Cu3B2O6 [Cmmm, #65]
functional: r²SCAN+U+rVV10
density: 4.75 g/cm³
E_compound − E_competing phases: 53 meV/atom

Fe4SiAs2 [I4/mcm, #140]
functional: r²SCAN
density: 7.12 g/cm³
cohesive energy of the solid: 4.16 eV atom⁻¹
density of states at the Fermi level: 0.69 per eV per atom

SnInAu2Sc2 [P-4m2, #115]
functional: r²SCAN
density: 8.75 g/cm³
E_compound − E_competing phases: 24 meV/atom
cohesive energy of the solid: 4.20 eV atom⁻¹
density of states at the Fermi level: 0.57 per eV per atom

LiLaCo26Ni14Al4B12 [R3m]
functional: r²SCAN
atomic volume: 10 Å³/atom

InCu2BSe4 [I-4, #82]
functional: r²SCANh
atomic volume: 21 Å³/atom

ThIrIn [P-62m]
functional: r²SCAN
compression modulus: 133 GPa

Pd2GaSb [P21/c]
functional: r²SCAN
magnetic moment per atom: 0.0 μB per atom

SnRu3Zr4La [P4/nmm, #129]
functional: PBEsol
remark: the magnetic order is undecided
magnetic moment per atom: 0.0 μB per atom

Ga2Mg3BaGe2O10ClF [P2_1, #4]
functional: r²SCAN
computed smallest direct gap: 4.47 eV

In3BO6 [Pnma, #62]
functional: r²SCAN
atomic volume: 12 Å³/atom

Nb12Ta7N20(0001) surface [P-6m2, #187]
functional: r²SCAN
surface energy γ: 1.0 J m⁻²

LaPtIn [P-62m]
functional: r²SCAN
density: 10.35 g/cm³
cohesive energy of the solid: 5.11 eV atom⁻¹
density of states at the Fermi level: 0.79 per eV per atom

Rh2SrGe2 [I4/mmm, #139]
functional: r²SCAN
surface energy of the most stable facet and termination: 0.73 J m⁻²
Φ (lowest-energy face, lowest-energy termination): 2.56 eV

Ir2CaSi [Cmcm, #63]
functional: r²SCAN
density: 11.04 g/cm³
E_compound − E_competing phases: 305 meV/atom
cohesive energy of the solid: 5.78 eV atom⁻¹
density of states at the Fermi level: 0.66 per eV per atom

Al2ZnP2S [P3m1, #156]
functional: HSE06
computed smallest direct gap: 3.20 eV

Mg13Cu15Be5 [Cm], (001) surface
functional: r²SCAN
*OH adsorption energy ΔE from r2SCAN: -1.68 eV
meta-GGA (r2SCAN) adsorption energy for *Cl: -1.93 eV
difference in adsorption energy (Cl minus OH) at the r2SCAN level: -0.26 eV

HfGe2F8(001) surface [C2/m, #12]
functional: r²SCAN+rVV10
IP: 7.4 eV

Al2Ir(331) surface [Fm-3m, #225]
functional: r²SCAN
work function: 4.5 eV

Bi8W44Zr8Rb3 [P4/mmm, #123], spin-unpolarized
functional: r²SCAN+rVV10
density: 12.72 g/cm³
cohesive energy of the solid: 7.03 eV atom⁻¹
density of states at the Fermi level: 0.371 per eV per atom

AlYTeS2 [P-3m1, #164]
functional: HSE06+D3
computed VBM–CBM gap: 2.6 eV

Cu3CaO4 [Pm-3n, #223]
functional: r²SCAN
density: 5.74 g/cm³
E_compound − E_competing phases: -13 meV/atom
cohesive energy of the solid: 4.54 eV atom⁻¹

ordered ZnGa0.6Al0.4AsS [Pmm2, #25]
functional: r²SCAN
computed smallest direct gap: 1.29 eV

Mn15TlS15Cl [R3m, #160]
functional: HSE06
atomic volume: 18 Å³/atom

Mg46N31H3(11-1) surface [P1, #1]
functional: r²SCAN
remark: may be polar
surface energy γ: 1.2 J m⁻²

Sr15SnC16N32 [R3m, #160]
functional: B3LYP
ΔHf: -0.9 eV atom⁻¹

AlW4C3 [P6_3/mmc, #194]
functional: r²SCAN
magnetic moment per atom: 0.0 μB per atom

Bi4La2O9 [C2, #5]
functional: r²SCAN+rVV10
atomic volume: 17 Å³/atom

ordered Sr6.5Ca13.5AlP14(2-1-11) surface [P3, #143]
functional: r²SCAN
remark: may be polar
surface energy γ: 0.7 J m⁻²

CsBa2Sr2Ca2H5S4 [I4/mmm]
functional: HSE06
computed VBM–CBM gap: 3.3 eV

Co2Ga4O9 [P-3c1]
functional: r²SCAN+U
magnetic moment per atom: 0.0 μB per atom

AlCuLa4As2F2 [P6_3/mmc, #194]
functional: r²SCAN
ΔHf: -2.0 eV atom⁻¹

PdTa11 [Cmmm, #65]
functional: r²SCAN
magnetic moment per atom: 0.0 μB per atom